Simulation summary

compound & space group & case & theory & remark & result \\
\hline
the gas-phase reaction Al(EtCp)(CH3)2 → Al(CH3)3 + cyclo[C(CH2)CHCHCHCH] & - & - & rev-vdW-DF2//PBE0-D3(BJ) & the same calculation in ωB97M-V missed its lab check on main-group barriers; a bond opens before this saddle, over an unknown barrier & ΔH‡(298 K), single step 159.8 kJ mol⁻¹ \\
gas-phase reaction SiCl3(CH2CH2CH3) + Si(OH)(OSiH3)3 → Si(OSiH3)3(OSiCl2(CH2CH2CH3)) + HCl & - & second reactant: a molecular model of a lone silanol; surface modeled: silica & transition-state theory with Eckart tunneling on PW6B95-D3(BJ)//ωB97X-D3(BJ) & not checked against measurements; part of the path wasn't followed, so the barrier may be higher & base-10 logarithm of the limiting high-pressure rate constant k$_{∞}$ in cm³ molecule⁻¹ s⁻¹ at 100 °C -24.6; base-10 logarithm of the limiting high-pressure rate constant k$_{∞}$ in cm³ molecule⁻¹ s⁻¹ at 200 °C -23.2; base-10 logarithm of the limiting high-pressure rate constant k$_{∞}$ in cm³ molecule⁻¹ s⁻¹ at 300 °C -22.2; base-10 logarithm of the limiting high-pressure rate constant k$_{∞}$ in cm³ molecule⁻¹ s⁻¹ at 400 °C -21.5 \\
amorphous Ga2O3 & - & O atom (bonded to 3 Ga; 3.72 Å from the defect) at interstitial H (charge -1; as a hydroxyl; nearest metals Ga at 2.6 Å, Ga at 2.6 Å, Ga at 2.8 Å, Ga at 2.9 Å and Ga at 3.1 Å) & r2SCAN & such values missed their lab check; a learned potential made the glass; metals trap two of the electrons, and in HSE06 such forms are almost never as stable as charge +1; includes a lasting rearrangement of the glass & NQCC C_Q for ¹⁷O 6.23 MHz; η$_{Q}$ 0.52 \\
gas-phase reaction NHCHCHNH → NHCHCHN + H & - & - & a collision-limit estimate on ωB97M-V//PBE0-D3(BJ) with Lindemann falloff & not checked against measurements & upper bound on the rate constant as log10(k/s⁻¹), 300 °C, 100 Pa N$_{2}$ -17.6 \\
HfO2 & P42/nmc & Er on Hf's site, with the pure elements as reservoirs & rev-vdW-DF2 with HSE06 band edges & the guest's 4f shell is frozen; not checked against measurements & formation energy ΔE$_{f}$ with the Fermi level at the center of the bandgap 0.35 eV; equilibrium charge state for a mid-gap Fermi level -1 e \\
Pb-atom interstitial in amorphous SiCN:H film material with hydrogen concentration of 39 at.% & - & total cell charge 0, mean over cells of the lowest-energy site & HSE06 on r2SCAN geometries & not checked against measurements; the glass is a bond-switching model & insertion energy relative to an isolated Pb atom -1.33 eV \\
pristine iridium (111) substrate & - & reacted RuCp2 (split into C10H8Ru (on Ir) and 2 × H (on Ir)), coverage 0.98 × 10¹⁴ cm⁻² & r2SCAN on r2SCAN+rVV10 geometries & other products may be lower & surface work function in the presence of the adsorbate 3.38 eV \\
In$_{2}$O$_{3}$ (amorphous) & - & H atom (of a hydroxyl; nearest O at 0.973 and 2.15 Å; its O has In at 2.23 Å (which has 6 O), In at 2.26 Å (6 O), In at 2.29 Å (6 O)) at interstitial H (charge -1; as a hydroxyl; nearest metals In at 2.7 Å, In at 2.9 Å, In at 2.9 Å, In at 3.0 Å and In at 3.2 Å) & LAK on r2SCAN geometries & such values missed their lab check, which had only other elements; a learned potential made the glass; the structure isn't a minimum in HSE06; it may ionize in a larger cell; metals trap two of the electrons, and in HSE06 such forms are almost never as stable as charge +1; includes a lasting rearrangement of the glass & ²H QCC (C_Q) 0.278 MHz; η$_{Q}$ 0.04 \\
TiN & Fm-3m & open step along [11-2] on the N-ended (111) surface, unreconstructed, one layer high, from the vicinal (375) surface with terraces 7.4 Å wide, lowest-energy edge termination in PBEsol at midway chemical potentials, whose least coordinated atom is N with 3 neighbours, with 1 fewer N atom per period than the crystal and its terraces would have & RPBE on rescaled PBEsol geometries & the same calculation in r2SCAN+rVV10 missed its lab check; the unreconstructed terrace may be unstable against steps & formation energy per step period at the center of the chemical potential range bounded by the pure elements -1458 meV; E$_{step}$ per unit length (μ midway between the pure-element limits) -278.0 meV/Å; step energy per repeat unit under Ti-rich conditions (Δμ_Ti = 0 relative to elemental Ti) -2992 meV; step energy per repeat unit under N-rich conditions (Δμ_N = 0 relative to elemental N) 77 meV \\
Q³ α-cristobalite SiO$_{2}$(101) surface (4.9 SiOH nm⁻²) & - & band of the symmetric Si-O stretch of O bonded to C and Si (mixed with the skeletal bend at Si bonded to C and three O; the higher in wavenumber of 2 such; one mode per cell) at the reacting site after the step O-H* + SiPh(OMe)3 → O-SiPh(OMe)2* + MeOH, 1.6 nm² surface cell & PBEsol & not checked against measurements; the product may have lower forms & IR band intensity per simulation cell (electric field along the surface normal) 40 km/mol \\
CoAl & Pm-3m & free-standing 2.99 nm thick (110) film, 15 atomic layers, 300 K, current along [001], by projection on atomic spheres & PBEsol & - & relative contribution of atomic layer 7 from the top (aluminum and cobalt) to the ballistic conductance 5.5 %; relative contribution of atomic layer 8 from the top (aluminum and cobalt) to the ballistic conductance 5.7 % \\
InP (F-43m) with Sn on 3.12% of the In sites (6.1×10²⁰ cm⁻³) & - & periodic array of neutral dopants, at the undoped r2SCAN+rVV10 lattice, no spin-orbit coupling & r2SCAN & not checked against measurements & shift of the lowest split CBM level upon doping -0.116 eV; unfolded spectral weight of the lowest component of the split conduction band minimum 91 %; E(2nd-lowest split CBM level, doped) − E$_{CBM}$(undoped) 0.454 eV; spectral weight (split conduction band edge, 2nd-lowest level) 8 % \\
reaction [TaO(OH)$_{3}$(H$_{2}$O)$_{2}$] + C$_{2}$H$_{2}$O$_{4}$ ⇌ [Ta(C$_{2}$O$_{4}$)(OH)$_{3}$(H$_{2}$O)] + 2 H$_{2}$O in aqueous solution & - & ligand, in any protonation state: oxalate & PBE0-D3(BJ)/SMD//B3LYP-D4 with 12 explicit outer waters & not checked against measurements, and ωB97M-V/SMD's mean absolute error on binding constants is 1.8 log units & log K at 25 °C 7.8 \\
the aqueous equilibrium [WO2(OH)2(H2O)2] + C9H7NO ⇌ [WO2(C9H6NO)(OH)(H2O)] + 2 H2O & - & ligand, in any protonation state: 8-hydroxyquinolinate & PBE0-D3(BJ)/SMD//B3LYP-D4 with no outer waters & not checked against measurements, and ωB97M-V/SMD's mean absolute error on binding constants is 8.1 log units & log K at 25 °C 8.1 \\
4-atom molybdenum nucleus on the surface of monolayer WS$_{2}$ & - & lowest-energy flat-lying configuration & r2SCAN+rVV10 & the flat form isn't level & closest Mo···Mo contact within the cluster 2.20 Å; d$_{min}$ to surface S 2.25 Å; Q$_{Bader}$ of the cluster 1.37 e; net Hirshfeld spin moment of the cluster 0.0 Bohr magnetons; E$_{adh}$, frozen free-cluster reference (positive = bound) 3.24 eV \\
gaseous SnF2I & - & name: difluoroiodotin & binary-encounter-Bethe (BEB) theory on Hartree-Fock orbitals with an ωB97M-V threshold & not checked against measurements & electron-impact ionisation rate coefficient for Maxwellian electrons at kT = 2 eV 2.5e-16 m³/s; electron-impact ionisation rate coefficient for Maxwellian electrons at kT = 3 eV 2.1e-15 m³/s; electron-impact ionisation rate coefficient for Maxwellian electrons at kT = 5 eV 1.4e-14 m³/s; electron-impact ionisation rate coefficient for Maxwellian electrons at kT = 10 eV 6.8e-14 m³/s \\